According to PET-OMat-S (machine-learned potential), Sr2CdAsSb [No. 36] has a bulk modulus of 35 GPa. According to PET-OMat-S (machine-learned potential), Ti3Ni2Si3Ge [No. 8] has a bulk modulus of 149 GPa. According to PET-OMat-S (machine-learned potential), SrPt2Zn3 [No. 12] has a bulk modulus of 68 GPa. According to PBEsol, TaCr2Mo8 [C2/m] has a bulk modulus of 269 GPa. According to SevenNet-l3i5 (machine-learned potential), Mn5HgSe3Te3 [P3m1] has a bulk modulus of 39 GPa. At the r2SCAN level, NbPt2Al5 [No. 139] shows a bulk modulus of 147 GPa. At the MACE-MPA-0 (machine-learned potential) level, MnFe4Pt2Ni [No. 6] shows a bulk modulus of 169 GPa. At the PBEsol level, V2Mn3Au [No. 194] shows a bulk modulus of 246 GPa. At the SevenNet-0 (machine-learned potential) level, Ti5BSn3 [P63/mcm] shows a bulk modulus of 114 GPa. According to PBEsol, FePd2PtNi4 [No. 47] has a bulk modulus of 221 GPa. At the rVV10 level, C10Br22 [P-1] (remark: doubtful: the cells may differ in a second way, such as a distortion that only some of them made, so their differences needn't come from the stated change) shows a bulk modulus of 16 GPa. According to r2SCAN, LuSc2ZnN [No. 123] has a bulk modulus of 109 GPa. At the PBEsol level, Rb2K2ZnP2 [No. 166] shows a bulk modulus of 17 GPa. According to PET-OMat-S (machine-learned potential), RuCo2IrRh2Al6 [No. 25] has a bulk modulus of 191 GPa. At the r2SCAN level, RuPt4NiGe4 [No. 38] shows a bulk modulus of 183 GPa. At the PET-MAD-S 1.6 (machine-learned potential) level, Au2CuTiTe4 [No. 121] shows a bulk modulus of 58 GPa.